First-principles data

Task: estimate the rev-vdW-DF2 result for ZrSiPo (P4/nmm, tetragonal).
Answer: electronic density of states at the Fermi level N(E_F) 0.277 per eV per atom

Q: What does r²SCAN+rVV10 give for YRh3Si2 (P6/mmm)?
A: The electronic density of states at the Fermi level N(E_F) is 0.237 per eV per atom.

Q: What does r2SCAN give for RhZn2 (I4/mmm, tetragonal)?
A: The electronic density of states at the Fermi level N(E_F) is 0.243 per eV per atom.